formula & case & method & remark & result \\
\hline
surface step Rh(acac)(CO)2* → Rh(acac)(CO)* + CO* on Al-precovered Rh(211) (5.6 Al/nm²) & 1.78 nm² cell, acac: acetylacetonate & harmonic transition-state theory on optB88-vdW//rev-vdW-DF2 & the same calculation in rev-vdW-DF2 missed its lab check on clean surfaces' barriers; may be too fast, as any rise to the separated fragments isn't counted & common logarithm of the reaction probability per molecule striking the surface from the gas at 300 °C 0.0 \\
bond-breaking step Ir(CH2CHCH2)3* → Ir(CH2CHCH2)2(CH2CHCH)* + H* on hydrogen-precovered iridium (211), 5.5 H nm⁻² & 1.82 nm² cell & harmonic transition-state theory on r2SCAN+rVV10//rev-vdW-DF2 & the same calculation in rev-vdW-DF2 missed its lab check on clean surfaces' barriers; the barrier may be too high, as the path starts above the reactants' lowest state; any barrier to entering the layer is left out; may be too fast, as any rise to the separated fragments isn't counted & log10 γ (reaction probability per gas-phase collision with the surface, no blocking by the layer, 300 °C) 0.0 \\
the reaction CH3CH(CH3)OH* → CH3CH(CH3)O* + H* on Ru(0001) precovered with 1.9 (MeCp) per nm² & 1.59 nm² cell & harmonic transition-state theory on optB88-vdW//rev-vdW-DF2 & the same calculation in rev-vdW-DF2 missed its lab check on clean surfaces' barriers; any barrier to entering the layer is left out; may be too fast, as any rise to the separated fragments isn't counted & log10 γ (reaction probability per gas-phase collision with the surface, no blocking by the layer, 300 °C) -0.4 \\
the reaction N2H4* → NH2NH* + H* on Mo(321) precovered with 1.8 acac per nm² & 1.67 nm² cell, acac: acetylacetonate & harmonic transition-state theory on rev-vdW-DF2 & this method missed its lab check on clean surfaces' barriers; the layer has a lower arrangement that the search missed; any barrier to entering the layer is left out & log10 γ (reaction probability per gas-phase collision with the surface, no blocking by the layer, 300 °C) 0.0 \\